Calculated properties

baddeleyite-type hafnium oxide, fluorine on the oxygen site (F_O), lowest formation energy configuration for each q
functional: HSEsol
remark: not checked against measurements
relaxation volume (charge 0): 2.8 Å³

hafnium silicate [#141], antimony on the hafnium site (Sb_Hf), lowest formation energy configuration for each q
functional: DD-r2SCAN
remark: not checked against measurements
relaxation volume (charge +1, Fermi level at the valence band top): -5.2 Å³
relaxation volume (charge +1, Fermi level at the conduction band bottom): -1.3 Å³
slope of the formation energy with tensile biaxial strain in the (001) plane (charge +1, Fermi level at the valence band top): 147 meV/%
slope of the formation energy with tensile strain under uniaxial stress along [100] (charge +1, Fermi level at the valence band top): 70 meV/%

copper dialuminide [#140], He trapped at a vacancy of Cu, He coordinated by 10 Al and 3 Cu, one Al atom displaced from its own site onto the Cu sublattice
functional: DFT-r2SCAN
remark: rough, from a coarse k-mesh
relaxation volume: 8.5 Å³

zircon (ZrSiO4), lanthanum on the zirconium site (La_Zr), lowest formation energy configuration for each q
functional: HSEsol
remark: not checked against measurements
relaxation volume (charge -1, Fermi level at the valence band top): 17.1 Å³
relaxation volume (charge -1, Fermi level at the conduction band bottom): 13.1 Å³
slope of the formation energy with tensile biaxial strain in the (001) plane (charge -1, Fermi level at the valence band top): -336 meV/%
slope of the formation energy with tensile strain under uniaxial stress along [100] (charge -1, Fermi level at the valence band top): -159 meV/%

hcp ruthenium, carbon interstitial defect (C_i), ground-state configuration along the migration path
functional: DFT-r2SCAN
remark: a rival form or path lies close; the same calculation in PBEsol missed its lab check
relaxation volume: 8.0 Å³

rutile germanium dioxide, carbon interstitial defect (C_i), ground-state configuration along the migration path
functional: DFT-HSE06
remark: not checked against measurements
relaxation volume (charge +4, Fermi level at the valence band top): 16.5 Å³
relaxation volume (charge +4, Fermi level at the conduction band bottom): 50.3 Å³

WSi2 [I4/mmm], Si migration by the vacancy mechanism, self-diffusion
functional: DFT-r2SCAN
relaxation volume (in the lowest state): -2.5 Å³
relaxation volume (at the transition state): -0.7 Å³

Al3Ru2 [#139], chlorine interstitial defect (Cl_i)
functional: DFT-r2SCAN
relaxation volume (245-site supercell): 21.9 Å³
distance from the defect atom to the nearest Al atom: 2.17 Å
Bader charge of the Cl defect atom: -1.05 e

diamond cubic Si [Fd-3m], As on Si's site next to interstitial N, in its lowest form at each charge
functional: DFT-HSE06
relaxation volume (charge 0): 10.5 Å³
slope of the formation energy with tensile biaxial strain in the (001) plane (charge 0, minimum over orientations): -111 meV/%
slope of the formation energy with tensile biaxial strain in the (001) plane (charge 0, maximum over orientations): -20 meV/%
slope of the formation energy with tensile strain under uniaxial stress along [110] (charge 0, minimum over orientations): -98 meV/%
slope of the formation energy with tensile strain under uniaxial stress along [110] (charge 0, maximum over orientations): 14 meV/%

wurtzite gallium nitride [#186], silicon on the gallium site (Si_Ga), lowest formation energy configuration for each q
functional: DFT-r2SCAN
remark: not checked against measurements
relaxation volume (charge +1, Fermi level at the valence band top): -4.8 Å³
relaxation volume (charge +1, Fermi level at the conduction band bottom): 0.9 Å³
slope of the formation energy with tensile biaxial strain in the (001) plane (charge +1, Fermi level at the valence band top): 61 meV/%
slope of the formation energy with tensile strain under uniaxial stress along [100] (charge +1, Fermi level at the valence band top): 21 meV/%

4H-SiC [P63mc], B on C's site next to O on C's site, in its lowest form at each charge
functional: DD-r2SCAN
remark: not checked against measurements
relaxation volume (charge +1, Fermi level at the valence band top): 3.7 Å³
relaxation volume (charge +1, Fermi level at the conduction band bottom): 4.2 Å³
slope of the formation energy with tensile biaxial strain in the (001) plane (charge +1, Fermi level at the valence band top): -100 meV/%
slope of the formation energy with tensile strain under uniaxial stress along [100] (charge +1, Fermi level at the valence band top, minimum over orientations): -44 meV/%
slope of the formation energy with tensile strain under uniaxial stress along [100] (charge +1, Fermi level at the valence band top, maximum over orientations): -32 meV/%

bixbyite indium oxide, pair made of nitrogen on the oxygen site and a hydrogen interstitial defect (N_O–H_i), lowest formation energy configuration for each q
functional: DFT-r2SCAN
remark: the pair may not be bound; not checked against measurements
relaxation volume (charge +3, Fermi level at the valence band top): 13.4 Å³
relaxation volume (charge +3, Fermi level at the conduction band bottom): 29.6 Å³

diamond-cubic germanium, substitutional oxygen (O_Ge), lowest formation energy configuration for each q
functional: DFT-r2SCAN
relaxation volume (charge 0): -12.6 Å³
slope of the formation energy with tensile biaxial strain in the (001) plane (charge 0, minimum over orientations): -7 meV/%
slope of the formation energy with tensile biaxial strain in the (001) plane (charge 0, maximum over orientations): 235 meV/%
slope of the formation energy with tensile strain under uniaxial stress along [110] (charge 0, minimum over orientations): -3 meV/%
slope of the formation energy with tensile strain under uniaxial stress along [110] (charge 0, maximum over orientations): 115 meV/%

β-gallium oxide, sodium interstitial defect (Na_i), ground-state configuration along the migration path
functional: DFT-HSE06
remark: not checked against measurements
relaxation volume (charge +1, Fermi level at the valence band top): 11.2 Å³
relaxation volume (charge +1, Fermi level at the conduction band bottom): 18.6 Å³

cubic indium phosphide [#216], lithium on the indium site (Li_In), lowest formation energy configuration for each q
functional: DFT-HSE06
relaxation volume (charge -1, Fermi level at the valence band top): -5.2 Å³
relaxation volume (charge -1, Fermi level at the conduction band bottom): -19.4 Å³
slope of the formation energy with tensile biaxial strain in the (001) plane (charge -1, Fermi level at the valence band top): 21 meV/%
slope of the formation energy with tensile strain under uniaxial stress along [110] (charge -1, Fermi level at the valence band top, minimum over orientations): -4 meV/%
slope of the formation energy with tensile strain under uniaxial stress along [110] (charge -1, Fermi level at the valence band top, maximum over orientations): 25 meV/%

hcp cobalt [#194], pair made of substitutional germanium and a single vacancy (Ge_Co–v_Co), ground-state configuration along the migration path
functional: DFT-PBEsol
remark: a rival form or path lies close; the same calculation in RPBE missed its lab check
relaxation volume: -1.7 Å³

monoclinic zirconia, pair made of a hydrogen interstitial defect and the oxygen self-interstitial (H_i–O_i), lowest formation energy configuration for each q
functional: DD-r2SCAN
remark: the pair may not be bound; not checked against measurements
relaxation volume (charge -3, Fermi level at the valence band top): 11.7 Å³
relaxation volume (charge -3, Fermi level at the conduction band bottom): 10.7 Å³
slope of the formation energy with tensile biaxial strain in the (001) plane (charge -3, Fermi level at the valence band top): -84 meV/%
slope of the formation energy with tensile strain under uniaxial stress along [100] (charge -3, Fermi level at the valence band top): -142 meV/%

AlHf [#63], aluminum vacancy defect (v_Al)
functional: DFT-r2SCAN
relaxation volume (192-site supercell): -3.9 Å³
distance from the vacant site to the nearest Al atom: 2.55 Å

corundum (alumina), mercury on the aluminum site (Hg_Al), lowest formation energy configuration for each q
functional: DD-r2SCAN
remark: not checked against measurements
relaxation volume (charge 0): 12.4 Å³

C [Fd-3m], As on C's site, in its lowest form at each charge
functional: DD-r2SCAN
relaxation volume (charge +1, Fermi level at the valence band top): 10.9 Å³
relaxation volume (charge +1, Fermi level at the conduction band bottom): 11.8 Å³
slope of the formation energy with tensile biaxial strain in the (001) plane (charge +1, Fermi level at the valence band top): -569 meV/%
slope of the formation energy with tensile strain under uniaxial stress along [110] (charge +1, Fermi level at the valence band top): -282 meV/%

IGZO [#10], pair made of aluminum on the gallium site and nitrogen on the oxygen site (Al_Ga–N_O), ordered cations, ground-state configuration in each charge state
functional: DD-r2SCAN
remark: the pair may not be bound; not checked against measurements
relaxation volume (charge -1, Fermi level at the valence band top): -1.7 Å³
relaxation volume (charge -1, Fermi level at the conduction band bottom): -5.4 Å³
slope of the formation energy with tensile biaxial strain in the (001) plane (charge -1, Fermi level at the valence band top): -18 meV/%
slope of the formation energy with tensile strain under uniaxial stress along [100] (charge -1, Fermi level at the valence band top): 7 meV/%

zinc-blende gallium arsenide [#216], hydrogen interstitial defect (H_i), ground-state configuration along the migration path
functional: DFT-r2SCAN
remark: this method missed its lab check
relaxation volume (charge +1, Fermi level at the valence band top): 13.1 Å³
relaxation volume (charge +1, Fermi level at the conduction band bottom): 30.8 Å³

wurtzite aluminum nitride, pair made of oxygen on the nitrogen site and a nitrogen vacancy defect (O_N–v_N), lowest formation energy configuration for each q
functional: DFT-HSE06
remark: not checked against measurements
relaxation volume (charge +1, Fermi level at the valence band top): -1.0 Å³
relaxation volume (charge +1, Fermi level at the conduction band bottom): 5.9 Å³
slope of the formation energy with tensile biaxial strain in the (001) plane (charge +1, Fermi level at the valence band top): 136 meV/%
slope of the formation energy with tensile strain under uniaxial stress along [100] (charge +1, Fermi level at the valence band top, minimum over orientations): 32 meV/%
slope of the formation energy with tensile strain under uniaxial stress along [100] (charge +1, Fermi level at the valence band top, maximum over orientations): 82 meV/%

CsCl-type ruthenium aluminide, molybdenum on the ruthenium site (Mo_Ru)
functional: DFT-r2SCAN
remark: not checked against measurements
relaxation volume: 4.1 Å³
slope of the formation energy with tensile biaxial strain in the (001) plane: -60 meV/%
slope of the formation energy with tensile strain under uniaxial stress along [100]: -21 meV/%